Relaxed structures from a DFT study of the aqueous cleavage of the Si-Si bond of SiF3-SiH2F (a cluster model of silicon) by OH⁻; 3 further explicit waters

They can include metastable forms and fragments. Learned potentials proposed many of the starting structures.

The products' complex (4 F, 9 H, 4 O and 2 Si atoms, charge -1, singlet), relaxed in B3LYP-D4 in a continuum of water:
19
pbc="F F F"
F -2.179 1.606 1.65
Si -0.839 0.938 0.982
F -1.882 -0.147 0.111
F 0.138 2.009 1.837
Si -1.57 -2.129 -1.476
F -1.395 -3.411 -2.496
O -0.104 -0.348 1.756
O 2.49 1.682 -0.7
O -0.262 1.567 -0.457
O 2.706 -0.36 1.249
H -0.97 -2.598 -0.213
H -3.027 -1.915 -1.417
H -0.448 -1.219 1.507
H 2.728 0.354 0.574
H 2.796 2.542 -0.376
H -0.631 1.157 -1.254
H 1.507 1.723 -0.64
H 1.76 -0.408 1.496
H -0.82 -1.042 -2.132

An intermediate (4 F, 9 H, 4 O and 2 Si atoms, charge -1, singlet), relaxed in B3LYP-D4 in a continuum of water:
19
pbc="F F F"
F 2.323 -1.445 -0.634
Si 1.782 0.203 -0.723
F 1.266 1.833 -0.921
F 3.354 0.705 -0.692
Si 0.759 -0.512 -2.701
F -0.071 0.664 -3.506
O -0.914 -1.832 1.033
O -2.606 0.141 1.934
O 1.059 0.051 0.772
O -0.56 1.974 1.846
H 1.725 -1.041 -3.703
H -0.249 -1.576 -2.447
H -1.141 -2.128 0.138
H -2.89 -0.085 2.833
H -2.073 -0.636 1.629
H 0.548 0.835 1.095
H -0.145 -1.223 0.911
H -1.356 1.389 1.905
H -0.811 2.681 1.232

An intermediate (4 F, 9 H, 4 O and 2 Si atoms, charge -1, singlet), relaxed in B3LYP-D4 in a continuum of water:
19
pbc="F F F"
F -2.106 -1.648 -1.042
Si -0.643 -2.254 -1.197
F -0.818 -3.646 -1.949
F -0.183 -2.636 0.283
Si -1.801 1.251 1.214
F -1.572 1.816 -0.422
O 0.369 -1.338 -1.98
O 0.987 -0.379 2.056
O 0.766 1.109 -1.612
O 2.621 0.992 0.355
H -3.223 0.719 1.033
H -2.231 2.593 1.811
H 0.109 0.076 1.859
H 0.87 -1.276 1.706
H 2.077 0.495 1.022
H 0.529 -0.314 -1.822
H -0.057 1.452 -1.2
H 2.846 1.831 0.786
H 1.459 1.156 -0.9
